Simulation summary

| formula | space group | system | theory | remark | result | lab value |
|---|---|---|---|---|---|---|
| ZnGeH$_{6}$ | R$\bar{3}$ | - | SevenNet-l3i5 (machine-learned potential) | - | formation energy from the elements 0.2 eV per atom | - |
| CdI2-type vanadium(IV) telluride | - | +1.5% biaxial strain in the (0001) plane | LDA+SOC | - | net magnetic moment μ 0.2 μB/atom | - |
| NiAs-type PtSn | P63/mmc | +1.5% biaxial strain in the (11-20) plane | DFT-PBEsol | - | theoretical energy band gap 0.0 eV | unstrained PtSn (B8_1, P63/mmc): band gap = 0 eV (a metal, no gap) |
| HfPtSSe$_{3}$ | Cm | - | r2SCAN+D3(BJ) | - | m$_{e}$* 0.49 mₑ | - |
| CI$_{3}$F$_{3}$Ge | C2/m | on the lattice of CI3F3Si | HSE06+D3(BJ) | - | theoretical energy band gap 2.6 eV | - |
| Heusler TaCo$_{2}$Al | - | +0.5% biaxial strain in the (001) plane | PBEsol+SOC | doubtful: the smearing may have much effect on the result | net magnetic moment μ 0.5 μB/atom | unstrained TaCo2Al (L2_1, Fm-3m): saturation moment per atom = 0.375 μB |
| CoPtNi$_{3}$Al$_{5}$ | I4/mmm | - | MACE-MPA-0 (machine-learned potential) | - | polycrystalline shear wave velocity 2.895 km/s; Debye temperature from elastic constants 417.9 K | - |
| ordered ZnS$_{0.25}$Te$_{0.75}$ | P3m1 | - | DFT-PBEsol | - | m$_{e}$* 0.12 mₑ | - |
| SiSn | P3m1 | -2.25% biaxial strain in the (0001) plane, other dimensions held | TASK | - | theoretical energy band gap 1.0 eV | - |
| Cu7Sn3 | C2/m | -1.5% uniaxial strain along [001] | DFT-r2SCAN | - | mean density of states in a window of roughly ±0.2 eV centred on E$_{F}$ 0.301 states/eV per atom | - |
| RaIrPdSe$_{6}$ | P$\bar{6}$m2 | - | DFT-r2SCAN | - | theoretical energy band gap 0.0 eV | - |
| CsKTeSe | P3m1 | - | PBEsol+D3(BJ) | doubtful: it includes the strain energy of another functional's geometry | formation energy from the elements -0.9 eV per atom | - |
| AuZn$_{2}$Pd | P4/mmm | - | DFT-HSE06 | - | mean density of states in a window of roughly ±0.2 eV centred on E$_{F}$ 0.245 states/eV per atom; mean Fermi velocity ⟨v$_{F}$⟩ 12.45 10⁵ m/s | - |
| RbCl$_{2}$ | I4/mmm | - | DFT-r2SCAN | - | m$_{e}$* 1.50 mₑ | - |
| Ga$_{6}$BN$_{2}$As$_{5}$ | Cm | - | PET-OMat-S (machine-learned potential) | - | shear modulus (VRH average) 43.51 GPa; VRH-averaged elastic modulus E 108.6 GPa; VRH Poisson's ratio 0.248; v$_{L}$ (polycrystal) 4.929 km/s; polycrystalline shear wave velocity 2.853 km/s; Debye temperature from elastic constants 356.7 K | - |
| zinc fluorotitanate | Fm$\bar{3}$m | - | vdW-DF | - | bulk modulus B 71 GPa | - |
| Ti$_{4}$GaC$_{3}$ | P6$_{3}$/mmc | -2% biaxial strain in the (0001) plane | DFT-r2SCAN | - | a 3.022 Å; lattice constant c 23.42 Å; ρ 5.329 g/cm^3; mean nearest-neighbour distance 2.175 Å; minimum first-shell coordination distance d$_{min}$ of Ga 2.814 Å; d$_{max}$ from Ga to its first coordination shell 3.022 Å | unstrained Ti4GaC3 (MAX phase, P63/mmc): a = 3.06 Å |
| RuIr8 | I4/mmm | - | vdW-DF2 | - | mean density of states in a window of roughly ±0.2 eV centred on E$_{F}$ 0.862 states/eV per atom | - |
| Ag5Pt4Ni | Pmmm | - | DFT (LDA) | - | mean density of states in a window of roughly ±0.2 eV centred on E$_{F}$ 0.867 states/eV per atom; shear modulus (VRH average) 36.31 GPa; VRH-averaged elastic modulus E 102.9 GPa; maximum site-projected spin moment 0.034 μ_B; VRH Poisson's ratio 0.416; v$_{L}$ (polycrystal) 4.061 km/s | - |
| Zn$_{2}$PN$_{3}$ | Cmc2$_{1}$ | - | PET-OMAD-S (machine-learned potential) | - | formation energy from the elements -0.5 eV per atom | - |
| Li$_{2}$HgSiSeTe$_{3}$ | P1 | - | DFT-PBEsol | - | reciprocal of the direction-averaged inverse hole effective mass 1.134 mₑ | - |
| SrLa2Te2F4 | I4/mmm | - | mTASK | - | theoretical smallest valence-to-conduction band gap at the same k-point 1.696 eV | - |
| Fe$_{7}$InN$_{2}$ | P4/mmm | - | SOGGA | - | mean density of states in a window of roughly ±0.2 eV centred on E$_{F}$ 0.950 states/eV per atom; spin polarisation in the vicinity of the Fermi level -43.80 %; maximum site-projected spin moment 2.824 μ_B | - |
| SrCu | R$\bar{3}$m | -0.75% biaxial strain in the (0001) plane | DFT-r2SCAN | - | volume per atom 31 Å³/atom | - |
| C$_{10}$H$_{10}$Fe | P2$_{1}$/c | at 2 GPa | DD-r2SCANH | - | theoretical energy band gap 6.8 eV | - |
| YGaSnSi | P4/mmm | - | r2SCAN+SOC | - | mean density of states in a window of roughly ±0.2 eV centred on E$_{F}$ 0.371 states/eV per atom | - |
| CsRb$_{2}$PO$_{4}$ | I$\bar{4}$2m | - | DFT-PBEsol | - | min. optical phonon freq. at Γ (imag. as negative) -33.20 cm-1 | - |
| ordered CdS$_{0.25}$Se$_{0.75}$ | Pmm2 | - | DFT-HSE06 | - | ρ 5.314 g/cm^3; mean nearest-neighbour distance 2.606 Å; a 4.298 Å; lattice parameter b 8.603 Å; lattice constant c 6.074 Å; mean distance d$_{avg}$ of the 4 nearest atoms from the Cd site 2.633 Å | - |
| tetragonal platinous sulfide | - | +1.5% biaxial strain in the (001) plane, other dimensions held | DFT-r2SCAN | - | mean nearest-neighbour distance 2.342 Å; minimum first-shell coordination distance d$_{min}$ of S 2.342 Å; d$_{max}$ from S to its first coordination shell 2.342 Å | - |
| Zr$_{3}$Sb$_{4}$ | I4/mmm | - | PET-OMAD-S (machine-learned potential) | without LO-TO splitting | highest Γ-point phonon frequency 213 cm-1 | - |
| Cs2NaVI6 | P-3m1 | - | MS0 | doubtful: the average over energy may be far from the value at the Fermi level itself, and can even change the other way | mean density of states in a window of roughly ±0.2 eV centred on E$_{F}$ 0.527 states/eV per atom | - |
| NaSnH | P2$_{1}$/m | - | PET-OMat-S (machine-learned potential) | - | formation energy from the elements -0.1 eV per atom | - |